DFT results

monoclinic calcium copper telluride Ca2Cu2Te3 (space group C2/m, monoclinic) was studied in r2SCAN meta-GGA, where its mass density equals 5.23 g/cm^3, its decomposition energy ΔEd (compound minus competing phases) equals 32 meV/atom, its atomization energy per atom equals 3.78 eV per atom and its DOS at EF equals 0.02 per eV per atom.
Within the learned potential PET-MAD, at its own relaxed structure and not DFT's, orthorhombic zinc gold oxide ZnAu2O4 (space group Pnnn, orthorhombic) is found to have a mean atomic volume of the MLFF-optimized structure of 14.64 A^3/atom, an E_f (MLIP energies, MLIP-relaxed geometries) of -0.434 eV per atom and a MLIP energy above competing phases (MLIP-relaxed structures) of 165 meV/atom.